Computed values

| Compound | Space group | Functional | Remark | net spin moment [μB per atom] | expt. |
|---|---|---|---|---|---|
| tetragonal Fe<sub>2</sub>TcSi | I4/mmm | PBE | - | 0.70 | - |
| orthorhombic KAuO<sub>2</sub> | Cmcm | r2SCAN | - | 0.00 | - |
| tetragonal RbCoF<sub>4</sub> | P4/mmm | HSE06 | - | 0.00 | - |
| Li3OF | Cmcm | r2SCAN | - | 0.00 | - |
| tetragonal ThRu<sub>2</sub>P<sub>2</sub> | I4/mmm | r2SCAN | - | 0.00 | - |
| Tl2NiCoCl6 | P4/mmm | r²SCAN+U | - | 0.00 | - |
| HfBe4C3 | R-3m | r²SCAN+rVV10 | - | 0.00 | - |
| tetragonal Na<sub>2</sub>FeAuF<sub>6</sub> | I4/mmm | r²SCAN+U | - | 0.00 | - |
| monoclinic Cr<sub>3</sub>Te<sub>4</sub> | - | PBE | - | 1.43 | saturation moment per atom = 0.986 μB (monoclinic) |
| monoclinic Hf<sub>2</sub>TiO<sub>6</sub> | P2<sub>1</sub>/c | HSE06 | - | 0.00 | - |
| tetragonal NaHgF<sub>6</sub> | I-4 | r2SCAN | - | 0.00 | - |
| orthorhombic Co<sub>3</sub>RuP<sub>2</sub> | Pmn2<sub>1</sub> | r²SCAN+rVV10 | - | 0.47 | - |
| LiAgBa2O4 | P4/mmm | r²SCAN+rVV10 | - | 0.00 | - |
| cubic Rh<sub>2</sub>Pt<sub>6</sub>B | Fm-3m | r2SCAN | - | 0.29 | - |
| monoclinic CsHg<sub>5</sub>Cl<sub>11</sub> | C2/m | r²SCAN+rVV10 | - | 0.00 | - |
| orthorhombic BaAuRuO<sub>5</sub> | Cmcm | r2SCAN | - | 0.00 | - |
| tetragonal CaBeH<sub>4</sub> | I4<sub>1</sub>/a | PBE0 | - | 0.00 | - |
| hexagonal CuF<sub>3</sub> | P6<sub>3</sub>22 | r2SCAN | - | 0.00 | - |
| enargite-type Cu<sub>3</sub>PSe<sub>4</sub> | - | PBE | - | 0.00 | - |
| cubic LaTiO3 | Pm-3m | PBE | - | 0.00 | LaTiO3 (phase not stated): saturation moment per atom = 0.0014 μB (polycrystal, 4.2 K, weak ferromagnet, approximate value) |
| trigonal Ba<sub>2</sub>ZnF<sub>6</sub> | P-3m1 | PBE | - | 0.00 | - |
| Sr2SiS4 | Pnma | r²SCANh | - | 0.00 | - |
| hexagonal KBaSb | P6<sub>3</sub>/mmc | r²SCAN+rVV10 | - | 0.00 | - |
| hexagonal Sm<sub>2</sub>Zn<sub>6</sub>Ge<sub>3</sub> | P-62m | PBE | 4f moments left out | 0.00 | - |
| orthorhombic DyIrSb | Pnma | PBE | 4f moments left out | 0.00 | - |
| Li2CO3 | Cc | r2SCAN | - | 0.00 | - |
| hexagonal Al<sub>5</sub>C<sub>3</sub>N | P6<sub>3</sub>mc | PBE | - | 0.00 | - |
| cubic LuHgBr<sub>3</sub> | Pm-3m | r2SCAN | - | 0.00 | - |
| ZrSnSe3 | R-3 | HSE06+D3 | - | 0.00 | - |
| trigonal Mg<sub>5</sub>Se<sub>4</sub>I<sub>2</sub> | P-3m1 | r²SCAN+rVV10 | - | 0.00 | - |
| hexagonal Hf<sub>3</sub>Zr<sub>2</sub>CoSb<sub>3</sub> | P6<sub>3</sub>/mcm | r²SCAN+rVV10 | - | 0.00 | - |
| Sr(O2)2 | Immm | r2SCAN | - | 0.00 | - |